First-principles data

According to HSE06, BeCuGaTe3 [Cm] has an average distance from the Te site to its 4 nearest neighbors of 2.561 Å. According to r2SCAN+D3(BJ), La₄TeSe₃At₄ [Cm, monoclinic] has an average distance from the Te site to its 4 nearest neighbors of 3.089 Å.